Computed values

DFT (PBEsol) predicts that Zr₂TiV₃O₂ (space group Imm2, orthorhombic) (remark: doubtful: the cell and its end members may not have kept one structure) has a ΔE_mix vs. Cmmm ZrTi₂O and Cmmm ZrV₂O of 3.894 meV atom⁻¹.